Crystal; Case; Functional; Remark; Result
freestanding (101)-oriented tetragonal ZrO2 (P42/nmc) thin film with a thickness of 6 cation layers; indexed on a 3.6 × 3.6 × 5.2 Å cell, with 2 H2O taken up on each face, doped with 2 La for Zr and 1 O vacancy per 45 Å² cell, dopants in the outermost cation layer; r²SCAN on r²SCAN+rVV10 geometries; "not checked against measurements; includes a lasting rearrangement of the host"; energy to incorporate lanthanum from hexagonal La2O3 while expelling monoclinic ZrO2 -0.553 eV per La
free-standing (001) slab of monoclinic (P21/c) Hf0.5Zr0.5O2 with 6 cation layers; Hf and Zr in alternate planes, 2×1 cell, bare, doped with 1 La for Hf and 1 F for O per 53 Å² cell, dopants in the second cation layer at the face with the lower vacuum level before doping; r²SCAN+rVV10; not checked against measurements; "lanthanum dissolution energy (hexagonal La2O3 + HF in, monoclinic HfO2 + H2O out) -0.890 eV per La; doping-induced shift in the vacuum-level offset (high-E_vac side minus low-E_vac side, as assigned before doping) -0.58 eV"
substrate-free HfO2 film with a thickness of 6 cation layers, cut parallel to the (111) plane of the polar Pca21 crystal; polar axis c, with 1 × (OH⁻ added on the positive face and H⁺ added on the negative face), doped with 1 La for Hf and 1 interstitial H per 45 Å² cell, dopants in the outermost cation layer at the polarization's negative face; one-shot HSE06 on r²SCAN+rVV10 orbitals and geometries; not checked against measurements; ΔE_sol (host + hexagonal La2O3 + H2O → doped host + monoclinic HfO2) -1.744 eV per La